Calculated properties

derived from G₀W₀@r2SCAN (with r2SCAN's spin-orbit coupling added) run on TaI2Br2 (#71) finished: calculated mismatch between 0.95 eV and the gap by G0W0 with spin-orbit coupling = 1.04 eV
derived from G₀W₀@r2SCAN (with r2SCAN's spin-orbit coupling added) run on SrCaSi (P4/nmm) finished: calculated mismatch between 0.95 eV and the gap by G0W0 with spin-orbit coupling = 0.14 eV
derived from G₀W₀@r2SCAN (without spin-orbit coupling, for such light atoms) run on calcium magnesium silicide (#62) finished: calculated mismatch between 0.95 eV and the gap by G0W0 with spin-orbit coupling = 0.46 eV